Simulation summary

Formula; Space group; Case; Functional; Remark; Result
dissociation of MoO(HCl)(NH2)* into MoO(NH2)* and HCl* on Mo/N-terminated β-Mo2N(001); -; -; RPBE//rev-vdW-DF2; this method puts whole depositions too far uphill; reaction energy (each species adsorbed separately) -0.75 eV
the reactant complex of the gas-phase protolysis Zn(C2H5)2 + N2H4 → Zn(NH2NH)(C2H5) + C2H6; -; singlet; ωB97M-V//ωB97X-D3(BJ); not checked against measurements; enthalpy at 298 K relative to the separated reactants -42.9 kJ/mol
gas-phase dissociative ionization e⁻ + SiMe2(SMe) → SiMe2 + SMe⁺ + 2 e⁻; -; -; r2SCAN-D4//ωB97X-D3(BJ); not checked against measurements; thermochemical threshold energy at 0 K 12.01 eV
gaseous Re(OH); -; name: hydroxorhenium; binary-encounter-Bethe (BEB) theory on Hartree-Fock orbitals with an ωB97M-V threshold; "not checked against measurements; Hartree-Fock's electronic state may differ from DFT's"; "electron-impact ionization rate coefficient (Maxwellian electrons, kT = 2 eV) 5e-16 m³/s; electron-impact ionization rate coefficient (Maxwellian electrons, kT = 3 eV) 2.9e-15 m³/s; electron-impact ionization rate coefficient (Maxwellian electrons, kT = 5 eV) 1.4e-14 m³/s; electron-impact ionization rate coefficient (Maxwellian electrons, kT = 10 eV) 6e-14 m³/s"
gas-phase RuI2(CO) fragmenting into RuI(CO) and atomic iodine; -; -; r2SCAN-D4//ωB97X-D3(BJ); "not checked against measurements; a ground state's spin is unsure"; bond dissociation energy at 0 K 2.71 eV
hydroxylated α-quartz SiO2(0001) (9.7 geminal OH/nm²); -; O atom (bonded to Mo) of intact adsorbed MoOCl4, at a coverage of 0.70/nm²; r2SCAN ΔSCF on r2SCAN+rVV10 geometries; its lab check passed, but had no case like this; initial-state part of the O 1s shift (relative to the substrate's own line) 1.86 eV
Al5W intermetallic; P6_322, #182; atomic site-swapping disorder, LRO parameter -0.01, ordered = 1, random = 0; DFT-PBEsol; a cell changed shape, which a film might not allow; "root-mean-square displacement of the atoms from their lattice sites 0.12 Å; largest principal strain against the perfect crystal at equal volume (in any cell, uncertain by up to 2 points) 3.6 %"
gas-phase reaction La(NEt2)3 → La(NEt2)2 + NEt2; -; -; ωB97M-V//PBE0-D3(BJ); not checked against measurements; "bond dissociation enthalpy at 298 K 345.4 kJ/mol; Gibbs energy of reaction at 298 K and 1 bar 286 kJ/mol; Gibbs energy of reaction at 500 K and 1 bar 243 kJ/mol; Gibbs energy of reaction at 700 K and 1 bar 201 kJ/mol"
P + Sc system (two neutral atoms in free space); -; vs. Ecm, classical scattering on the repulsive part of V(r), lowest state found; scalar-relativistic CCSD(T); "not checked against measurements; less sure, as one determinant describes the pair poorly"; "momentum-transfer cross section (at 100 eV) 3.28 Å²; momentum-transfer cross section (at 300 eV) 1.91 Å²; momentum-transfer cross section (at 1000 eV) 0.840 Å²; momentum-transfer cross section (at 3000 eV) 0.369 Å²"
bare (111)-oriented copper surface; -; O atom (bonded to H and C, and to Cu of the surface) of intact adsorbed BuOH, at a coverage of 1.14/nm²; r2SCAN+rVV10; -; "bond length O-H 0.97 Å; bond length O-C 1.45 Å; bond length O-Cu (to the surface) 2.17 Å; height above the adsorbate-free surface's top heavy atom 2.3 Å"
H-terminated Si(100)-(2×1) (one H per dimer atom); -; band of the antisymmetric C-H stretch of CH3 bonded to C (6 modes per cell) at the reacting site after the step Si-H* + Hf(NEtMe)4 → Si-Hf(NEtMe)3* + HNEtMe, supercell cross-section 1.2 nm²; rev-vdW-DF2; the product may have lower forms; mean length of the stretching bonds 1.102 Å
non-crystalline HfO2 with 6.7 surface OH groups per square nanometer; -; "tetrakis(dimethylamido)hafnium adsorbed on a full inhibitor layer of 3-hexyne (bound by hexyne + H* → C6H11*; 2.5 per nm²), in-plane cell area 1.19 nm², pressure of the gas 10 Pa"; transition-state theory on HSE06-D3(BJ)//r2SCAN+rVV10; "not checked against measurements; one patch of a glass that a learned potential made; with estimated vibrations"; log10 of the equilibrium fractional coverage by the intact molecule, ignoring reactions (250 °C) -8.5
cubic diamond (carbon); -; Fe interstitial, q = -2, n_def = 1 × 10²⁰ cm⁻³, no scattering by free carriers; PBEsol (partly with r2SCAN force constants) + T-matrix and Boltzmann transport; "the same calculation in r2SCAN missed its lab check on dopants that give free carriers; from a small supercell, whose images affect the defect strongly"; "lattice thermal conductivity at 200 K 784 W/(m K); lattice thermal conductivity at 400 K 337 W/(m K); lattice thermal conductivity at 600 K 292 W/(m K)"
interstitial hydrogen in amorphous indium zinc oxide (In:Zn = 1:3); -; S7 (153-atom structural model); DFT-r2SCAN; "a learned potential made the glass; not checked against measurements"; "mean energy over all O sites, relative to the most stable form found (charge +1) 0.86 eV; standard deviation of the energy over all O sites (charge +1) 0.37 eV"
gas-phase fragmentation of the Cr(PF3)2⁻ anion to Cr(PF3)⁻ and neutral PF3; -; -; ωB97M-V//ωB97X-D3(BJ); not checked against measurements; dissociation energy at 0 K 0.82 eV
layered hexagonal (held flat) AlN with Zr on 18.8% of the cation sites and compensating vacancies on 6.25% of the cation sites; -; stress-free, one quasi-random Al36Zr9N48 cell; r2SCAN+rVV10; -; "mean Bader charge of Al 2.52 e; mean Bader charge of Zr 2.33 e; mean Bader charge of N -2.32 e"
a-InGaZnO4; -; "In atom (bonded to 4 O; 3.37 Å from the defect) at an O vacancy (charge +2; the missing O was bonded to 2 In and 1 Ga; nearest metals Ga at 2.1 Å, In at 2.5 Å, In at 2.5 Å, Ga at 2.6 Å and Ga at 3.3 Å)"; DFT-r2SCAN; "not checked against measurements; a learned potential made the glass; without the cell's charged background, about 0.2 eV higher per unit of positive charge; with the core hole its sign may differ"; "initial-state In 1s binding-energy shift (relative to its element's mean in the defect-free film) -0.05 eV; initial-state In 1s binding-energy shift (relative to the same atom without the defect) 0.07 eV"
oxidative attack of HO2⁻ on the Si–Si bond of the SiH2(OH)–SiF3 cluster model of Si in water; -; with 3 extra water molecules treated explicitly, 1 mol L⁻¹ etchant, oxidation via a multistep mechanism; r2SCAN-D4/SMD//B3LYP-D4; this method missed its lab check; "Gibbs energy barrier at 25 °C (largest rise from the reactants or any minimum reached first) 4.9 kJ/mol; log10 of the Eyring rate per bond in s⁻¹ (25 °C, 1 mol/L of etchant) 11.9"
bare (111)-oriented iridium surface; -; "C atom (in C2H5; bonded to 2 H and C, and to Ir of the surface; one of 2 alike) of the adsorbed product of the step ZnEt* → Zn* + Et* (earlier: ZnEt2 dissociates at its bond to Et), at a coverage of 0.98/nm²"; r2SCAN+rVV10; the product may have lower forms; "bond length C-H 1.09 Å; bond length C-C 1.51 Å; bond length C-Ir (to the surface) 2.12 Å; height above the adsorbate-free surface's top heavy atom 2.3 Å"
amorphous phase of In-Ga-Zn-O with 5:1:6 cation stoichiometry; -; O atom (bonded to 2 In and 2 Zn at 1.95 to 2.24 Å), pristine, quenched model 3; HSE06 on r2SCAN geometries; "such values missed their lab check; a learned potential made the glass"; quadrupole coupling C_Q of ¹⁷O -1.13 MHz
gas-phase reaction GeCl4(NCMe) → GeCl4 + MeCN; -; NCMe: acetonitrile; PBE0-D3(BJ); a ligand is only loosely held; "Ge-N distance to the leaving ligand in the reactant 3.869 Å; total Wiberg-Mayer bond order to the leaving ligand 0.00; Bader charge on the leaving ligand in the reactant 0.00 e; electronic dissociation energy to unrelaxed fragments 14 kJ/mol"
an interstitial O2 molecule in amorphous In-Ga oxide (In:Ga = 2:1); -; at a site beside a void where it rests at charge 0 as a triplet O2 molecule, with O bonded to In at 2.62 Å, and O bonded to no metal, Fermi level at the conduction band minimum, against O2 gas; DD-PBE0; "a learned potential made the glass; not checked against measurements, and a related check on crystals missed; without dispersion; one site in one model"; "formation energy (charge 0) 1.42 eV; formation energy (charge -1) 0.54 eV; formation energy (charge -2) -0.01 eV"
Ru (elemental ruthenium); P6_3/mmc, #194; Ar substituting for Ru at an ⟨a⟩-type edge dislocation on the prismatic plane, dislocation with 1/3⟨11-20⟩ Burgers vector on the (1-100) slip plane, line sense along [0001], supercell length 8.5 Å per defect along the line; RPBE on PBEsol geometries; the same calculation in r2SCAN missed its lab check in other metals; binding energy to the dislocation (positive if they attract) 3.49 eV
TiN(100) (clean surface); -; "surface N atom (bonded to 5 Ti, and to C of the adsorbate; 0.4 Å above the adsorbate-free surface's top heavy atom) beside intact adsorbed tBuCOOH, at a coverage of 0.86/nm²"; r2SCAN on r2SCAN+rVV10 geometries; at best metastable, as a reacted form is lower; "Bader charge of N (ground state) -1.56 e; Bader charge of N (with the core hole, counting its charge) -1.34 e"
zinc blende GaN doped with 25% Dy on the cation sites; -; relaxed lattice parameters and positions (zero stress), one Ga36Dy12N48 SQS, no configurational averaging; r2SCAN+rVV10; not checked against measurements; energy relative to the wurtzite phase 73.8 meV per formula unit
monoclinic zirconium(IV) oxide; P2_1/c, #14; Si interstitial, at the energy minimum of the migration path; DFT-r2SCAN; not checked against measurements; "lowest principal value of the elastic dipole (positive if it expands the crystal) (charge +4, Fermi level at the valence band top) -0.6 eV; middle principal value of the elastic dipole (positive if it expands the crystal) (charge +4, Fermi level at the valence band top) 10.3 eV; highest principal value of the elastic dipole (positive if it expands the crystal) (charge +4, Fermi level at the valence band top) 21.6 eV"
monoclinic gallium sesquioxide; -; N interstitial, M_tot = 1 μ_B at q = +4, M_tot = 0 μ_B at q = +3; DD-r2SCAN; "the same atoms are lower as another defect; such barriers missed their lab check, and real ones can be far lower"; "classical capture barrier from the configuration-coordinate curves (electron capture at charge +4) 0.80 eV; Marcus capture barrier (electron capture at charge +4) 0.70 eV"
the aqueous cleavage of the Ge-Si bond of GeH(SiH3)(OH)-SiH3 (a cluster model of SiGe) by HF2⁻; -; 3 further explicit waters, etchant at 1 mol/L, direct path with no adduct; B3LYP-D4/C-PCM; "this method missed its lab check; ωB97M-V's barriers for Ge and SiGe are far above those from measured etch rates"; Gibbs energy rise at 25 °C (between the two points that set ωB97M-V's barrier) 158.0 kJ/mol
α-aluminum(III) oxide; -; H–Si complex (H_i–Si_Al), charge +1, spin 1/2, about C1 symmetry, nucleus: O with 4 Al at 1.85 to 2.00 Å and 1 H at 2.03 Å, 2.03 Å from the atom with the most spin; DD-PBE0 on HSE06 geometries; this charge is never the stable one; "isotropic ¹⁷O hyperfine coupling a -42.1 MHz; axial ¹⁷O hyperfine coupling b (A∥ = a + 2b) -9.92 MHz; quadrupole coupling eQVzz/h of ¹⁷O 2.28 MHz; net spin on the atom (in its Voronoi cell) 0.053 electrons"
As + Ba system (two neutral atoms in free space); -; lowest state found, impact parameter b = 0, vs. Ecm; scalar-relativistic CCSD(T); "not checked against measurements; less sure, as one determinant describes the pair poorly"; "distance of closest approach (at 10 eV) 1.789 Å; distance of closest approach (at 30 eV) 1.518 Å"
monoclinic (P21/c) ZrO2 with Ti on 25% of the cation sites; -; stress-free, one quasi-random Zr24Ti8O64 cell; DFT-HSE06; -; "mean static permittivity (at fixed strain) 23.2; lowest principal static permittivity (at fixed strain) 18.2; middle principal static permittivity (at fixed strain) 23.0; highest principal static permittivity (at fixed strain) 28.3"
gas-phase dissociative ionization e⁻ + Si(vinyl)2 → Si(vinyl) + C2H3⁺ + 2 e⁻; -; -; CCSD(T)//ωB97X-D3(BJ); not checked against measurements; thermochemical threshold energy at 0 K 12.26 eV